r²SCAN on HSE06 geometries gives Os on Zr's site in monoclinic ZrO2 (P21/c) (charge -1, spin 1/2, about C1 symmetry, nucleus: Zr with 7 O at 2.04 to 2.29 Å, 3.34 Å from the atom with the most spin) (remark: hardly checked against measurements for such a metal; the isotropic part lacks core polarization; in a test radical the isotropic part was over 25% off the all-electron value) a ⁹¹Zr anisotropic hyperfine coupling constant b (A∥ = a + 2b) of -0.69 MHz.